With r²SCAN+rVV10, we obtain for tetragonal (P4mm) PbTiO3(001) sandwiched between RuO2-terminated SrRuO3(001) electrodes under short-circuit conditions (17 cation planes thick, ending in PbO, cubic perovskite SrRuO3 strained to fit the film, abrupt single-domain model, with Sr in place of all the outermost cations at its top interface, polarized away from the top interface, at the interface that the polarization points away from) (remark: not checked against measurements) an areal density of contacts between strontium in the film and ruthenium in the electrode of 26.6 per nm², a shortest contact distance between film Sr and electrode Ru atoms of 3.47 Å, an average Sr(film)–Ru(electrode) contact distance of 3.47 Å, an areal density of Sr(film)–Sr(electrode) contacts of 6.6 per nm², a shortest Sr(film)–Sr(electrode) distance of 4.15 Å and an average Sr(film)–Sr(electrode) contact distance of 4.15 Å.

With r²SCAN+rVV10, we obtain for tetragonal (P4mm) BaTiO3(001) sandwiched between RuO2-terminated SrRuO3(001) electrodes under short-circuit conditions (17 cation planes thick, ending in BaO, cubic perovskite SrRuO3 strained to fit the film, abrupt single-domain model, with Sr in place of all the outermost cations at its top interface, polarized toward the top interface, at the interface that the polarization points toward) (remark: not checked against measurements) an areal density of contacts between strontium in the film and ruthenium in the electrode of 25.4 per nm², a shortest contact distance between film Sr and electrode Ru atoms of 3.40 Å, an average Sr(film)–Ru(electrode) contact distance of 3.40 Å, an areal density of Sr(film)–Sr(electrode) contacts of 6.4 per nm², a shortest Sr(film)–Sr(electrode) distance of 3.88 Å and an average Sr(film)–Sr(electrode) contact distance of 3.88 Å.